{"compound": "GaInSSe", "space_group": "R3m, No. 160", "method": "PBE+D3(BJ)", "CBM effective mass [m_e]": 0.12}
{"compound": "Na6AsPS4Se4", "space_group": "P1, No. 1", "method": "LDA", "CBM effective mass [m_e]": 0.48}
{"compound": "Al2LuYO6", "space_group": "R3, No. 146", "method": "PBEsol", "CBM effective mass [m_e]": 0.44}
{"compound": "ZrHfBr7Cl", "space_group": "P1, No. 1", "method": "rVV10", "remark": "doubtful", "CBM effective mass [m_e]": 4.72}